First-principles data

r2SCAN gives ScSnTaO6 (space group P42nm) an elastic modulus c11 of 269 GPa, an elastic modulus c12 of 183 GPa, an elastic modulus c13 of 146 GPa, an elastic modulus c33 of 442 GPa, an elastic modulus c44 of 99.6 GPa and an elastic modulus c66 of 207 GPa.
r2SCAN predicts that HgBeS2 (space group Cm) has a largest longitudinal piezoelectric stress constant of 0.46 C m⁻², a longitudinal d_max of 5.3 pC/N, a largest shear component of the piezoelectric strain tensor of 10.5 pC/N, an absolute value of the hydrostatic piezoelectric modulus d_h of 1.4 pC/N, a maximum longitudinal g coefficient of 43.8 mV m/N and a square of the maximum thickness-mode electromechanical coupling factor of 1.3 %.